Computed values

## Si(100)-(2×1), with one Cl on each dimer atom, etch step (*Si)2(*SiCl)Si• + CH3F(g) → (*Si)2(*SiCl)SiF + CH3(g) (the dangling bond taking F from CH3F), 1.18 nm² cell
r2SCAN+rVV10 results
length of the new Si-F bond in the product: 1.60 Å

## polycrystalline fluorite NiSi2 interconnect line with a 1 nm nonconducting liner, trench twice as deep as wide, 295 K, diffuse (p = 0) walls, grain length equal to conductor width
LAK + a Boltzmann-Landauer line model results
remark: not checked against measurements; some of the line model's inputs missed their lab checks; the grain boundaries' resistance may not be converged
resistance per length (8 nm wide trench): 11600 Ω/μm
resistance per length (10 nm wide trench): 5370 Ω/μm
resistance per length (15 nm wide trench): 1470 Ω/μm
resistance per length (20 nm wide trench): 624 Ω/μm
resistance per length (50 nm wide trench): 52.1 Ω/μm
resistance per length (12 nm wide trench): 2960 Ω/μm

## perovskite SrTiO3 with 1 Sr replaced by La and 1 Ti by Al in a supercell of 4 formula units, most energetically favorable configuration examined, (111) film with -2% biaxial misfit strain, symmetry P1
GGA-PBEsol results
remark: not checked against measurements; for one orientation of the dopants
lowest zone-center optical phonon (20-atom cell, no LO-TO splitting): 58 cm-1
highest zone-center optical phonon (20-atom cell, no LO-TO splitting): 838 cm-1

## interstitially incorporated H close to where an amorphous HfO2 film meets a single layer of MoS2, 4.3 Å into the amorphous HfO2 from interface 1, bonded to 1 Hf + 1 O at charge +1, bonded to 2 Hf at charge -1, Fermi level at the VBM of monolayer MoS2, against H2 molecules
HSE06+D3(BJ) results
remark: one site in one model; not checked against measurements
formation energy (charge +1): -2.25 eV
formation energy (charge 0): 2.56 eV

## gas-phase reaction e + PtCl(CO) → CO⁺ + PtCl + 2e
ωB97M-V//ωB97X-D3(BJ) results
remark: not checked against measurements
thermochemical threshold energy at 0 K: 16.65 eV

## a bilayer of α-In2Se3-type In2S3 (fourfold side up) on α-In2Se3-type In2S3 (fourfold side down) in AbBcA BaCcB stacking, sites lettered from the bottom, anions in capitals
HSE06 on r2SCAN+rVV10 geometries results
remark: not checked against measurements; a layer's own planes slip at some shifts, so it may keep its form only by symmetry
theoretical band gap: 1.93 eV

## gas-phase reaction Y(NEtMe)3 → YH(NEtMe)2 + MeN=CHMe
ωB97M-V//PBE0-D3(BJ) results
remark: not checked against measurements; the saddle lies below the separated products
activation enthalpy at 298 K (one step): 83.0 kJ/mol
Gibbs energy of activation at 298 K and 1 bar (one step): 82 kJ/mol
Gibbs energy of activation at 500 K and 1 bar (one step): 81 kJ/mol
Gibbs energy of activation at 700 K and 1 bar (one step): 79 kJ/mol

## amorphous InGaZnO4, O atom (neighbours Ga at 1.92 Å (which has 4 O), Ga at 1.94 Å (4 O), Zn at 1.99 Å (5 O), In at 2.28 Å (6 O); 2.47 Å from the defect) at an O vacancy (charge +2; the missing O was bonded to 2 In and 1 Ga; nearest metals Ga at 2.4 Å, In at 2.5 Å, In at 2.5 Å, Ga at 3.0 Å and Zn at 3.1 Å)
r2SCAN with a full core hole results
remark: such values missed their lab check; a learned potential made the glass
shift of the onset of the O K-edge absorption (relative to the same atom without the defect): -0.26 eV
shift of the centroid of the O K-edge absorption (relative to the same atom without the defect): 0.15 eV

## (101) surface of α-cristobalite SiO2 with 4.9 F/nm², etch step (*O)2SiF2 + HF(g) + H2O(g) → (*O)SiF3 + *OH + H2O(g) (HF breaking the Si-O back bond, with H2O as the proton's relay; once the site has reacted with 1 HF), 1.63 nm² supercell
r2SCAN+rVV10 results
Si-F distance at the transition state (a bond that the reaction forms): 1.71 Å
O-H distance at the transition state (a bond that the reaction forms, shorter of two): 0.99 Å
O-H distance at the transition state (a bond that the reaction forms, longer of two): 1.35 Å
F-H distance at the transition state (a bond that the reaction breaks): 1.65 Å
O-H distance at the transition state (a bond that the reaction breaks): 1.11 Å
Si-O distance at the transition state (a bond that the reaction breaks): 1.74 Å

## thermal ALD of Mo on Mo(110) from Mo(PhEt)2, then CH3CH2OH, doses: 10 Pa for 2 s then 100 Pa for 10 s, with 5 s purges, PhEt: ethylbenzene
a mean-field microkinetic model on optB88-vdW//rev-vdW-DF2 (worse than guessing on published processes) results
remark: this model missed its lab check; the model has no sink for the precursor's carbon, so any that stays limits growth; no growth of Mo, with solid C favoured; that may be false, as this functional puts deposition too far uphill
net Mo growth per cycle (200 °C): 0.00 atoms/nm²
net Mo growth per cycle (300 °C): 0.00 atoms/nm²
net Mo growth per cycle (400 °C): 0.00 atoms/nm²

## oxygen vacancy near the Si4O5N2/Si(001) interface, a-Si4O5N2 side, 1.3 Å from interface 2, site with 2 Si nearest neighbors
HSE results
remark: one site in one model
net spin moment (charge state 0): 0.00 μB
shortest distance across the vacancy, Si-Si (charge state 0): 2.37 Å

## the gas-phase dissociative ionization e⁻ + GeF(OH)2 → GeF(OH) + OH⁺ + 2 e⁻
r2SCAN-D4//ωB97X-D3(BJ) results
remark: not checked against measurements
thermochemical threshold energy at 0 K: 15.09 eV

## Cu(111) (clean surface), reaction Hf(NMe2)4 → C8H23HfN4* + H* (by C-H scission; Hf(NMe2)4 = tetrakis(dimethylamido)hafnium) at a full inhibitor layer of 3-hexyne (bound by hexyne → C6H9* + ½ H2; 2.7 per nm²), less one molecule per cell,, surface cell area 1.48 nm²
r2SCAN+rVV10 results
remark: not checked against measurements; an unconfirmed saddle; the inhibitors move aside, over an unknown barrier
transition-state energy (relative to the separated reactants): 0.11 eV
activation barrier (from the adsorbed state): 1.04 eV

## the gas-phase dissociative ionization e⁻ + RuF(OH) → RuF⁺ + OH + 2 e⁻
PBE0-D3(BJ)//ωB97X-D3(BJ) results
remark: not checked against measurements
thermochemical threshold energy at 0 K: 12.28 eV

## MoSi2 [I4/mmm], B on Si's site at the stacking fault on (110), with a shift of 1/4[1-11]
r²SCAN results
Bader charge of B (on the site nearest the fault plane): -0.56 e
distance from B to its nearest atom (on the site nearest the fault plane): 2.374 Å
Bader charge of B (far from the fault): -0.56 e
distance from B to its nearest atom (far from the fault): 2.376 Å
relaxation volume (far from the fault): -5.2 Å³

## isolated system of one neutral zinc atom and one neutral silver atom, lowest potential curve found, separated-atom asymptote set to zero
scalar-relativistic Hartree-Fock results
remark: not checked against measurements
interaction energy (0.7 Å apart): 639.0 eV
interaction energy (0.8 Å apart): 389.4 eV
interaction energy (0.9 Å apart): 245.9 eV
interaction energy (1 Å apart): 158.2 eV
interaction energy (1.1 Å apart): 103.4 eV
interaction energy (1.2 Å apart): 66.40 eV

## fluorinated α-Al2O3(0001), with 10.2 F per nm², reaction Al* + F* + SiI4(g) → AlI* + SiFI3(g) at a top Al atom (originally bonded to 3 F and 3 O), in a rebuilt form of the surface, 1.37 nm² cell
RPBE//r2SCAN+rVV10 results
remark: not checked against measurements; the starting site has a lower form; the surface has many rebuilt forms, and lower ones may exist
reaction energy of the ligand's uptake: 0.08 eV

## (0001) face of ruthenium with 0.25 monolayer of atomic oxygen in a (2×2) superstructure on threefold hcp sites, reaction ZnEt2 → ZnEt* + Et* (dissociative adsorption), 1.01 nm² supercell
r2SCAN+rVV10 results
remark: this method missed its lab check on barriers; no saddle was found; the barrier from the intact adsorbed state is unknown
activation barrier (from the start of the path): 0.00 eV

## polar Pca2₁ phase of Hf0.5Zr0.5O2 with 6.25 cat.% Ti, +3% biaxially strained (111) film, disorder represented by a single Hf15Zr15Ti2O64 SQS, concerted polarization flip via Pbcm as the oxygens pass between cations from one side of their plane to the other
HSE06 on r2SCAN+rVV10 geometries results
remark: not checked against measurements
switching barrier: 212.4 meV per formula unit

## m-HfO2, Sc replacing Hf (Sc_Hf), direction-averaged, q = -1, n_def = 1e20 cm⁻³, carrier-phonon scattering not included
HSE06 (partly with r2SCAN force constants) + T-matrix and Boltzmann transport results
remark: the same calculation in r2SCAN missed its lab check on dopants that give free carriers; the defect's scattering is probably a little low; the host's anharmonic force constants fit less well than usual
lattice thermal conductivity at 300 K (free paths limited by boundaries to 20 nm): 5.07 W/(m K)
lattice thermal conductivity at 300 K (free paths limited by boundaries to 100 nm): 7.85 W/(m K)
lattice thermal conductivity at 300 K (free paths limited by boundaries to 1000 nm): 10.9 W/(m K)

## *CHCHCHC(CH)CHC → *CCHCHC(CH)CHC + *H over Rh(111)
harmonic transition-state theory on rev-vdW-DF2 results
remark: this method missed its lab check on barriers
log10 of the forward rate constant in s⁻¹ (200 °C): 9.7
log10 of the forward rate constant in s⁻¹ (300 °C): 10.4
log10 of the forward rate constant in s⁻¹ (400 °C): 10.8
log10 of the backward rate constant in s⁻¹ (300 °C, per site at unit coverages): 8.2

## a-In-Ga-Zn-O (In:Ga:Zn = 3:1:1) containing an H_i defect, number of atoms: 168, sample index: 7
r2SCAN + transition-state theory results
remark: a learned potential made the glass; the activation energy is too high, to judge by measurements
log10 of the defect's diffusivity in cm²/s (charge +1, at 100 °C): -17.7
log10 of the defect's diffusivity in cm²/s (charge +1, at 200 °C): -14.2
log10 of the defect's diffusivity in cm²/s (charge +1, at 300 °C): -12.0
log10 of the defect's diffusivity in cm²/s (charge +1, at 400 °C): -10.4

## baddeleyite (ZrO2), Al replacing Zr (Al_Zr), charge +1, spin 1, about C1 symmetry, nucleus: Al with 6 O at 1.85 to 2.10 Å, part of the defect, 2.1 Å from the atom with the most spin
r2SCAN on HSE06 geometries results
remark: a lower, rearranged state exists
quadrupole coupling eQVzz/h of ²⁷Al: 5.74 MHz
net spin on the atom (in its Voronoi cell): -0.010 electrons

## single oxygen vacancy flanked by 2 N that substitute for 2 O, near the interface of amorphous HfO2 on amorphous InGaZn4O7, z = 0.6 Å into amorphous InGaZn4O7, with z = 0 at interface 1
HSE results
remark: one site in one model; this method missed its lab check
isotropic N-14 hyperfine coupling of the atom with the most spin (charge state +4): 15.5 MHz